Calculated properties

InGaAs2, recoiling Ga atom, CuAu-ordered zinc blende structure, bonded to 4 As, 144-atom cell at 0 K, kicked along [-0.61 -1 0.69], 12° from pointing at a bonded neighbour, on a line that passes 0.5 Å from the As atom 2.4 Å ahead | r2SCAN molecular dynamics (remark: not checked against measurements; from the kinematics of one head-on collision with a free atom) | minimum Xe ion energy to give the threshold recoil (for any lasting damage) 16.6 eV | minimum electron energy to give the threshold recoil (for any lasting damage) 354 keV